DFT results

trigonal zinc perrhenate [P3̄m1], hole carriers by HSE06+SOC => thermopower at 300 K for a doping level of 1e+18 cm⁻³ 760 uV/K, thermopower at 300 K for a doping level of 1e+19 cm⁻³ 562 uV/K, thermopower at 300 K for a doping level of 1e+20 cm⁻³ 364 uV/K, thermopower at 300 K for a doping level of 1e+21 cm⁻³ 173 uV/K
triclinic Ag₂HgAuI₆ (silver mercury gold iodide) [P1] by r²SCAN+rVV10 => electric field gradient Vzz at Hg -36.1 ×10²¹ V/m², EFG asymmetry parameter η at the Hg site 0.86, magnitude of the Hg quadrupole coupling constant 338 MHz, highest zero-field quadrupole resonance frequency of the Hg nuclei 189 MHz, electric field gradient Vzz at Au -13.8 ×10²¹ V/m², EFG asymmetry parameter η at the Au site 0.66
tetragonal CuAl₃As₂Se₂ [P4̄m2] by DFT-r2SCAN (remark: signs depend on the cell's orientation) => nonlinear optical coefficient d31 9.29 pm/V
cubic Ra₂AcOsO₆ (radium actinium osmium oxide) [Fm3̄m] by r²SCAN+SOC => orbital moment per Os atom (M ∥ c) -0.086 μ_B, orbital moment per O atom (M ∥ c) 0.008 μ_B, orbital moment μL of Os with magnetisation parallel to [110] -0.086 μ_B, orbital moment μL of O with magnetisation parallel to [110] 0.008 μ_B
rhombohedral Na₃Ce₃US₈ (sodium cerium uranium sulfide) [R3̄m] by r²SCAN+rVV10 => μ_0M_s 0.15 T
tetragonal Rb₄PdSbCl₁₂ [P4/mmm] by DFT-r2SCAN => ΘCW 16 K
tetragonal intermetallic Ba₂Ag₃AuGa₄ [P4̄m2] by DFT-r2SCAN => magnitude of the Au quadrupole coupling constant 184 MHz, highest zero-field quadrupole resonance frequency of the Au nuclei 92.0 MHz
rhombohedral Ga₃O₃(PO₄) [R3m], S substitutional on O (S_O), site 9b at 0.21 0.79 0.77, in the growth that favours it most by r²SCAN with HSE06 band edges (remark: further charges may be stable) => charge-state +1 formation energy (EF at the VB maximum) -0.31 eV
triclinic Ba₄In₂O (barium indium oxide) [P1̄] by DFT-r2SCAN => dNN(Ba–O) 2.45 angstrom, nearest-neighbour spacing d(In–In) 2.91 angstrom
orthorhombic ammonium aluminum carbonate hydroxide [Pnma], electrons in the conduction band by HSE06+SOC => maximum power factor per unit relaxation time (PF/τ) for Seebeck magnitudes ≥ 100 μV/K at 300 K 3.4 ×10¹⁰ W/(m K² s)
orthorhombic AgRhGeS₄ [Imma], hole carriers by HSE06+SOC => thermopower at 900 K for a doping level of 1e+18 cm⁻³ 782 uV/K, thermopower at 900 K for a doping level of 1e+19 cm⁻³ 585 uV/K, thermopower at 900 K for a doping level of 1e+20 cm⁻³ 388 uV/K, thermopower at 900 K for a doping level of 1e+21 cm⁻³ 202 uV/K
monoclinic Ba₃NS [C2/c] by r²SCAN+rVV10 shifted to the HSE06 gap => long-wavelength refractive-index anisotropy 0.389, optical birefringence at 589 nm 0.676, photon energy at which the direct absorption coefficient reaches 1 μm⁻¹ 0.41 eV
orthorhombic intermetallic Mg₄CoSn [Immm] by r²SCAN+SOC => magnetic anisotropy energy density 0.0010 MJ/m³, E_MCA 0.0008 meV per magnetic atom
tetragonal double perovskite Sr₂GaSbO₆, W substitutional on Sb (W_Sb), in the growth that favours it most by r²SCAN with HSE06 band edges (remark: further charges may be stable) => E_form (EF at midgap) -1.18 eV
orthorhombic Te₂SO₇ [Pmn2₁], Tb substitutional on Te (Tb_Te), in the growth that favours it most by r²SCAN+rVV10 with HSE06 band edges (remark: The perfect crystal gains by a distortion that a defect or a carrier set off in another calculation, so it is probably unstable at 0 K, and these numbers are for the undistorted form) => E_form (EF at midgap) 0.18 eV
Fe8N [I4/mmm] by r²SCAN+SOC => orbital magnetic moment of nitrogen with spins along the a axis -0.005 μ_B
trigonal Sr₂CaTe₃ (strontium calcium telluride) [P3̄m1] by HSE06+SOC => S_undoped(900 K) -326 uV/K
SiN2 [Pa-3], O on N's site, in equilibrium with the phases into which the crystal would decompose by r²SCAN with HSE06 band edges => charge-state +1 formation energy (EF at the VB maximum) 0.61 eV
Al4TiO8 [C2/m], Nb on Ti's site, in the growth that favours it most by r²SCAN with HSE06 band edges (remark: further charges may be stable) => E_form (EF at midgap) -1.03 eV
tetragonal intermetallic Ba₂Au₂In [P4/mbm] by DFT-r2SCAN => EFG asymmetry parameter η at the Ba site 0.13, electric field gradient Vzz at Au 26.4 ×10²¹ V/m², EFG asymmetry parameter η at the Au site 0.39
orthorhombic AgMnAuO₄ (silver manganese gold oxide) [Imma] by r²SCAN+SOC => orbital magnetic moment of manganese with spins along the b axis -0.009 μ_B, orbital moment per Mn atom (M ∥ c) -0.009 μ_B
trigonal CH₆Cl₃HgN [P3₂] by r²SCAN+rVV10 => electric field gradient Vzz at Hg -39.5 ×10²¹ V/m², EFG asymmetry parameter η at the Hg site 0.13
Ga₂AsSb(110) with a Tl overlayer by DFT-r2SCAN => interfacial energy γ 0.42 J m⁻²
cubic Ba₄Ir₆O₁₉ (barium iridium oxide) [I23] by DFT-r2SCAN => single-axis rms displacement u_rms (Ba, 0 K) 0.038 angstrom, single-axis rms displacement u_rms (Ir, 0 K) 0.025 angstrom, single-axis rms displacement u_rms (O, 0 K) 0.055 angstrom